[r²SCAN] BaCeN2 (space group #194): K/μ = 2.60, longitudinal wave speed cL = 5.00 km s⁻¹, S-wave velocity VS = 2.52 km s⁻¹, average sound velocity = 2.82 km s⁻¹, θ_Debye = 318 K, minimum lattice thermal conductivity = 0.80 W/mK
[r²SCAN] La3Ni4Cu2 (space group #12) (remark: metallic, and in good metals electrons carry most of the heat): K/μ = 3.82, longitudinal wave speed cL = 3.89 km s⁻¹, S-wave velocity VS = 1.71 km s⁻¹, average sound velocity = 1.93 km s⁻¹, θ_Debye = 217 K, minimum lattice thermal conductivity = 0.58 W/mK
[r²SCAN] Co2Mn3S8 (space group C2/m): K/μ = 1.63, longitudinal wave speed cL = 5.09 km s⁻¹, S-wave velocity VS = 2.96 km s⁻¹, average sound velocity = 3.28 km s⁻¹, θ_Debye = 375 K, minimum lattice thermal conductivity = 0.90 W/mK
[r²SCAN] Y2ScIn3 (space group #123) (remark: metallic, and in good metals electrons carry most of the heat): K/μ = 2.50, longitudinal wave speed cL = 3.96 km s⁻¹, S-wave velocity VS = 2.02 km s⁻¹, average sound velocity = 2.27 km s⁻¹, θ_Debye = 230 K, minimum lattice thermal conductivity = 0.52 W/mK
[r²SCAN] NiCoS4 (space group #14) (remark: metallic, and in good metals electrons carry most of the heat): K/μ = 1.48, longitudinal wave speed cL = 6.52 km s⁻¹, S-wave velocity VS = 3.89 km s⁻¹, average sound velocity = 4.31 km s⁻¹, θ_Debye = 523 K, minimum lattice thermal conductivity = 1.3 W/mK
[r²SCAN] TiPt5Zn2 (space group #139) (remark: metallic, and in good metals electrons carry most of the heat): K/μ = 2.57, longitudinal wave speed cL = 4.55 km s⁻¹, S-wave velocity VS = 2.30 km s⁻¹, average sound velocity = 2.58 km s⁻¹, θ_Debye = 314 K, minimum lattice thermal conductivity = 0.85 W/mK
[r²SCAN] Ba2Mn2OSe2F2 (space group #139): K/μ = 1.94, longitudinal wave speed cL = 4.45 km s⁻¹, S-wave velocity VS = 2.46 km s⁻¹, average sound velocity = 2.74 km s⁻¹, θ_Debye = 301 K, minimum lattice thermal conductivity = 0.71 W/mK
[r²SCAN] Ba3ScZn4 (space group #123) (remark: metallic, and in good metals electrons carry most of the heat): K/μ = 1.64, longitudinal wave speed cL = 3.29 km s⁻¹, S-wave velocity VS = 1.91 km s⁻¹, average sound velocity = 2.11 km s⁻¹, θ_Debye = 205 K, minimum lattice thermal conductivity = 0.42 W/mK